Task: estimate the transition-state theory on HSE06-D3(BJ)//r2SCAN+rVV10 result for the reaction O-Ni(C5H5)* + H2 → O-NiH* + CpH (co-reactant's ligand exchange; following O-H* + NiCp2 → O-Ni(C5H5)* + CpH; the grafted Ni is bonded to one O of the surface) on α-cristobalite SiO2(101) with 4.9 Q3 silanols (single Si-OH) per nm² (1.63 nm² cell) (remark: r2SCAN+rVV10 missed its lab check on barriers; a spin crossing wasn't calculated; the products lie above the transition state).
Answer: common logarithm of the barrier-crossing frequency per free site, in s⁻¹, from the gas at 1 Torr and 100 °C -14.7, common logarithm of the barrier-crossing frequency per free site, in s⁻¹, from the gas at 1 Torr and 200 °C -11.0, common logarithm of the barrier-crossing frequency per free site, in s⁻¹, from the gas at 1 Torr and 300 °C -8.5 and common logarithm of the barrier-crossing frequency per free site, in s⁻¹, from the gas at 1 Torr and 400 °C -6.8